AgMnSe2 (space group No. 156) was studied in r2SCAN meta-GGA, where its V/N equals 21.7 Å³/atom. CuS4Sn2 (space group No. 227) was studied in r²SCAN+rVV10, where its optical transmission window width above the lowest-energy plasmon equals 0.29 eV, its width of the photon-energy range with indefinite permittivity equals 0.00 eV, its C* (CIE L*C*h) equals 3, its L* equals 60, its a* (CIE 1976 L*a*b*) equals 2 and its b* color value (+ yellow, − blue) equals -1.